Task: estimate the RPA@r2SCAN result for MoW3 (space group Fm-3m).
Answer: ΔE_mix vs. Im-3m Mo and Im-3m W 13.35 meV/atom